Simulation summary

r2SCAN meta-GGA run on La2PdSn (Amm2) finished: ΔE_f = -0.8 eV per atom
r2SCAN meta-GGA run on ZrRu6Al5 (Immm, No. 71) finished: average net Bader charge per Zr atom = 1.60 e, average net Bader charge per Ru atom = -1.88 e, average net Bader charge per Al atom = 1.94 e
r2SCAN meta-GGA run on Mg6Ni5 (Immm, No. 71) finished: DOS at the Fermi level = 0.36 per eV per atom
r2SCAN+rVV10 run on BaMgBiF (P4/nmm, No. 129) finished: conduction-band density-of-states effective mass = 0.43 m_0, effective density of states in the conduction band at 300 K = 7.1e+18 cm⁻³, energy separation to the next conduction band = 0.59 eV, m_h* = 0.54 m_0, hole density-of-states effective mass = 3.7 m_0, N_v at 300 K = 1.8e+20 cm⁻³